First-principles data

Task: estimate the DFT (r2SCAN) result for BaYIn₂ (P4/mmm).
Answer: interband imaginary permittivity ε″ at 0.5 eV 21, interband imaginary permittivity ε″ at 0.75 eV 13, interband imaginary permittivity ε″ at 1 eV 14, interband imaginary permittivity ε″ at 1.25 eV 22, interband imaginary permittivity ε″ at 1.5 eV 23 and interband imaginary permittivity ε″ at 2 eV 22

Task: estimate the r2SCAN+rVV10 result for Sc₂VTe₄ (Cm).
Answer: rate of change of the band gap with pressure -44.5 meV/GPa, computed band gap volume deformation potential 2.22 eV, computed change in the smallest direct energy gap per unit volumetric strain 2.07 eV, volume dependence of the magnetic moment, ∂ln m/∂ln V 0.22 and incompressibility K 49.9 GPa

Q: What does DFT (r2SCAN) give for YbMgTl₂ (Fm-3m)?
A: The Fermi-level DOS including spin-orbit effects is 0.40 per eV per atom.

Q: What does DFT (r2SCAN) give for Y3Zn3Ga2 (Cmcm)?
A: The mean Y Bader volume is 17.3 Å^3, the mean Zn Bader volume is 22.2 Å^3 and the mean Ga Bader volume is 23.7 Å^3.

Q: What does r2SCAN+rVV10 give for Mg5TeSe4 (I-4m2)?
A: The electron DOS mass m_de is 0.23 m0, the CB effective density of states at 300 K is 2.7e+18 cm^-3, the energy of the next conduction band above the lowest one is 0.58 eV, the hole effective mass is 0.75 m0, the m_dh* is 3.5 m0 and the N_v at 300 K is 1.6e+20 cm^-3.

Q: What does DFT (r2SCAN) give for YIrB4 (Cmmm)?
A: The CIE 1976 lightness is 66, the a* (CIELAB colour) is -1, the CIE 1976 b* coordinate is -7 and the metric chroma C*_ab is 8.

Q: What does DFT (r2SCAN) give for Y₂NiPt₄Si₃ (P-4m2)?
A: The yttrium 4d occupation number per atom is 2.1, the occupied Y 4d band centre relative to E_F is -2.93 eV, the nickel 3d occupation number per atom is 8.9, the occupied Ni 3d band centre relative to E_F is -1.46 eV, the platinum 5d occupation number per atom is 9.0 and the occupied Pt 5d band centre relative to E_F is -4.40 eV.

Task: estimate the DFT (r2SCAN) result for Ni₂RhTe₂ (P2₁/m).
Answer: largest sphere-integrated spin magnetisation 0.41 μB